Calculated properties

Mn substituting for Ni at the Σ3 (111)[1-10] symmetric tilt boundary in fluorite NiSi2, most stable site, one solute atom per 0.88 nm² / r²SCAN / shortest Mn-Si distance from the solute: 2.40 Å / Bader charge on the Mn solute atom: 0.13 e / m_Hirshfeld of the Mn solute: 2.46 μ_B / V_Vor(Mn solute): 14.8 Å^3